DFT results

Crystal, Symmetry, Method, Number of 4d electrons per palladium atom in filled states, DOS-weighted average of E − EF over occupied Pd 4d states [eV], Number of 6s electrons per bismuth atom in filled states, DOS-weighted average of E − EF over occupied Bi 6s states [eV], Number of 6p electrons per bismuth atom in filled states, DOS-weighted average of E − EF over occupied Bi 6p states [eV]
Bi1 Ca1 Pd6, "P4/mmm, no. 123", r²SCAN, 9.4, -2.59, 1.7, -11.34, 2.9, -4.75